First-principles data

CuLaMgP2 (space group P3m1, No. 156), (11-20) plane strained biaxially by -1.6% | r2SCAN | V/N: 20.2 Å^3/atom
naquite (FeSi), (001) plane strained biaxially by +3% | PBEsol | V/N: 11.1 Å^3/atom
monoclinic GaTe | PET-MAD-S 1.6+D3(BJ) (machine-learned potential) | minimum optical phonon frequency ω_min at the Γ point (imaginary modes negative): 43.76 cm-1
Cd4N2BrI (space group R-3m, No. 166) | PBEsol | bulk modulus K: 75 GPa
Ge4Sn2S4TeSe (space group Cm, No. 8), (001) plane strained biaxially by -0.5% | PBEsol | V/N: 22.2 Å^3/atom
AlNb (space group Cmcm, No. 63) | PBEsol | electron-phonon interaction constant lambda: 0.275 | electron mean free path at 300 K: 9.923 nm
In2AgBaGe (space group Imm2, No. 44) | HSE06 | bulk modulus K: 47 GPa
InLuZn (space group P-62m) | rMS-RPBEl | formation energy: -0.41 eV/atom